formula; symmetry; theory; result
SrEuO2; R-3m; DFT (r2SCAN); "elongation of the equilibrium shape 1.01; flatness of the equilibrium shape 1; share of the equilibrium shape on its main form of face 99 %; mean surface energy of the equilibrium shape 0.59 J/m²; formation energy of a 5 nm particle -2.891 eV per atom; sphericity of the equilibrium shape 0.81"
ErRh2B2C; I4/mmm; DFT (r2SCAN); "elongation of the equilibrium shape 1.13; flatness of the equilibrium shape 1; mean surface energy of the equilibrium shape 1.84 J/m²; formation energy of a 5 nm particle -0.495 eV per atom; sphericity of the equilibrium shape 0.95"
HgTiO3; R-3c; DFT (r2SCAN); "elongation of the equilibrium shape 1; flatness of the equilibrium shape 1.31; share of the equilibrium shape on its main form of face 34 %; mean surface energy of the equilibrium shape 0.76 J/m²; formation energy of a 5 nm particle -2.015 eV per atom; sphericity of the equilibrium shape 0.95"
corundum-type thulium(III) sulfide; -; DFT (r2SCAN); "elongation of the equilibrium shape 1; flatness of the equilibrium shape 1.69; mean surface energy of the equilibrium shape 0.60 J/m²; formation energy of a 5 nm particle -2.259 eV per atom"